Computed values

## In5P2AsSb2 (No. 22), Zn replacing In (ZnIn) (next to 4 Sb), sublattice concentration 1/15
AM05 results
remark: doubtful: it includes the strain energy of another functional's geometry
substitution energy E_sub: 0.24 eV

## A15 SnNb3 (No. 223), Ge replacing Nb (GeNb), sublattice concentration 1/24
hybrid DFT (HSE06) results
density of states N(E) averaged over approximately E_F ± 0.4 eV: 0.686 states/eV per atom

## SnSiGe2 (No. 156), neutral Si on the Ge site (SiGe) (site 4 of 4), supercell of 32 atoms
DFT-LDA results
density of states N(E) averaged over approximately E_F ± 0.4 eV: 0.148 states/eV per atom

## Sr2CaV2O8 (Cm)
hybrid DFT (HSE06) results
remark: doubtful
average electron effective mass: 1.94 mₑ

## CrMgCs2H6 (No. 164)
DFT (r2SCAN) results
cell volume per atom: 17.6 Å3/atom

## Al6Cu2Ni3Co (No. 99), Hg replacing Al (HgAl) (site 2 of 6), 8.33% Hg doping
PBEsol+DMFT results
maximum PM-phase persistent d-shell moment: 0.245 μB
max. d-shell μ_inst: 1.345 μB

## Cu7Ag2 (No. 139)
DFT (PBEsol) results
lowest zone-center optical phonon frequency (negative if imaginary): 61.92 cm^-1

## plattnerite (PbO2), (001)-oriented surface, 5.1 Å slab
DFT (r2SCAN) results
CBM depth below vacuum: 6.09 eV

## LaPdP (P63/mmc), Ca substituting for La, 1 in 8
vdW-DF-cx results
remark: doubtful
density of states N(E) averaged over approximately E_F ± 0.4 eV: 0.214 states/eV per atom

## HgNaPO4 (No. 63), Ge replacing P (GeP), sublattice concentration 1/4
DFT (PBEsol) results
substitution energy E_sub: 5.12 eV

## Zr3N2 (No. 160), (11-20)-oriented surface, 9.6 Å slab
DFT (PBEsol) results
density of states N(E) averaged over approximately E_F ± 0.2 eV: 0.791 states/eV per atom

## MnWTa2 (No. 123)
DFT (PBEsol) results
lowest zone-center optical phonon frequency (negative if imaginary): 104.5 cm^-1